Computed values

1. AgBi2S4 in Fd-3m, No. 227: r2SCAN+rVV10 Fermi-level density of states g(E_F) in the presence of SOC 0.49 per eV per atom
2. C16H28CoN10O10 in P-1: r2SCAN+rVV10 E_form -0.41 eV atom⁻¹
3. ThCmO4 in I4_1/amd, No. 141: r2SCAN shifted to the HSE06 gap theoretical energy difference ΔE (absorption onset minus band gap) 0.18 eV, direct-transition absorption onset at α = 10 × 10⁴ cm⁻¹ 2.93 eV, linear absorption coefficient (direct transitions, 589 nm) 7.4 per μm, theoretical maximum power conversion efficiency of a 0.5 μm thick solar cell from direct absorption 27.5 %
4. Fe4RhPt in F-43m, No. 216: r²SCAN principal EFG component V_zz at the Fe site -6.54 ×10²¹ V/m², η_Q(Fe) 0.00, principal EFG component V_zz at the Rh site 0.00 ×10²¹ V/m², principal EFG component V_zz at the Pt site 0.00 ×10²¹ V/m²
5. C18H12O14Y2 in P-1, No. 2: r2SCAN+rVV10 B_0 34 GPa
6. Ac4AlTe3 in Pm-3m, No. 221: r2SCAN+rVV10 first-neighbor distance r(Ac–Te) 3.34 angstrom, first-neighbor distance r(Al–Ac) 3.34 angstrom
7. Sr2B2O5 (strontium pyroborate) in P2_1/c, No. 14: r²SCAN C44 27.5 GPa, C55 34.2 GPa, C66 35.6 GPa, C15 -7.5 GPa, C25 -10.1 GPa, C35 -30.0 GPa
8. Sc2MnIr5B2 in P4/mbm, No. 127: r²SCAN absolute value of the spin moment μ_S at the Mn site (SOC included) 3.75 Bohr magnetons
9. C16H13NO in P-1: r2SCAN+rVV10 shifted to the HSE06 gap theoretical energy difference ΔE (absorption onset minus band gap) 0.17 eV, direct-transition absorption onset at α = 10 × 10⁴ cm⁻¹ 2.68 eV, linear absorption coefficient (direct transitions, 589 nm) 0.00 per μm, theoretical maximum power conversion efficiency of a 0.5 μm thick solar cell from direct absorption 9.1 %
10. SrCaAgGe in F-43m, No. 216: r²SCAN real part of the dielectric constant at a wavelength of 633 nm -2.7, imaginary dielectric function ε_2(633 nm) 20
11. Sc3Ni2 in P-3m1, No. 164: r²SCAN R(450 nm) 39 %, R(550 nm) 45 %, R(633 nm) 46 %, R(650 nm) 46 %
12. AgMgPt2O6 in Cmmm, No. 65: r²SCAN number of electrons in occupied 4d states per Ag atom 9.4, mean energy of the filled silver 4d states measured from the valence band edge -4.53 eV, number of electrons in occupied 5d states per Pt atom 7.6, mean energy of the filled platinum 5d states measured from the valence band edge -4.45 eV, number of electrons in occupied 2p states per O atom 5.0, mean energy of the filled oxygen 2p states measured from the valence band edge -4.63 eV
13. SrCaMgSbAs in Cmc2_1, No. 36: r2SCAN+rVV10 principal EFG component V_zz at the Sr site 4.00 ×10²¹ V/m², η_Q(Sr) 0.74, magnitude of e²qQ/h at the Sr site 29.5 MHz, highest nuclear quadrupole resonance frequency of strontium 4.69 MHz, principal EFG component V_zz at the Ca site 1.63 ×10²¹ V/m², η_Q(Ca) 0.39
14. La3Ir8In in R3m, No. 160: r²SCAN theoretical energy gap 0.00 eV
15. KHgScF6 in P-31c, No. 163: r²SCAN E_form -3.08 eV atom⁻¹
16. C6H12CoN8O8 in P-1, No. 2: r2SCAN+rVV10 C24 5.5 GPa, C25 7.6 GPa, C26 -11.0 GPa, C34 11.6 GPa, C35 11.6 GPa, C36 5.4 GPa
17. ZnMnGa4S8 in P-4, No. 81: HSE theoretical energy gap 3.43 eV
18. TiPdGe in Pnma, No. 62: r²SCAN principal EFG component V_zz at the Ti site -1.20 ×10²¹ V/m², η_Q(Ti) 0.13, magnitude of e²qQ/h at the Ti site 7.19 MHz, highest nuclear quadrupole resonance frequency of titanium 1.54 MHz, principal EFG component V_zz at the Pd site 0.41 ×10²¹ V/m², η_Q(Pd) 0.36
19. Na4US5 in I4/m, No. 87: r²SCAN electron effective mass for density of states calculations 36 m₀, N_C (300 K) 5.4e+21 per cm³, ΔE to next CB 0.09 eV, m_h* 5.8 m₀, valence band DOS mass 9.0 m₀, effective DOS N_v (T = 300 K) 6.8e+20 per cm³
20. LiPbBiF8 in I-4, No. 82: r²SCAN volume per atom 13.6 Å³ per atom
21. MnGa2F6 in C2/c, No. 15: r2SCAN+U VB1–VB2 splitting in the spin channel of the VBM 0.00 eV
22. TlCdIBr2 in P2_1/m, No. 11: r2SCAN shifted to the HSE06 gap + spin-orbit coupling index of refraction along b at a wavelength of 589 nm 2.22, principal index of refraction at λ = 589 nm with vibration direction 26° from c 2.23, index of refraction at 18° to the a-axis for a wavelength of 589 nm 2.29
23. Hf4MoC3N2 in R-3m, No. 166: r²SCAN theoretical band gap with SOC 0.00 eV
24. Nb6PtAl in Pm-3, No. 200: r²SCAN theoretical energy gap 0.00 eV